DFT results

AcAuGa6 in P4/mmm by r2SCAN → Fermi-level DOS projected onto Ac 6d orbitals (per eV per Ac atom) 0.24, Fermi-level DOS projected onto Ac 5f orbitals (per eV per Ac atom) 0.11, Fermi-level DOS projected onto Au 5d orbitals (per eV per Au atom) 0.057, Fermi-level DOS projected onto Ga 4s orbitals (per eV per Ga atom) 0.053, Fermi-level DOS projected onto Ga 4p orbitals (per eV per Ga atom) 0.16
Bi3 In12 Zn1 in P4/mmm, No. 123 by r2SCAN → interband imaginary permittivity ε″ at 0.5 eV 236, interband imaginary permittivity ε″ at 0.75 eV 122, interband imaginary permittivity ε″ at 1 eV 72, interband imaginary permittivity ε″ at 1.25 eV 54, interband imaginary permittivity ε″ at 1.5 eV 35, interband imaginary permittivity ε″ at 2 eV 22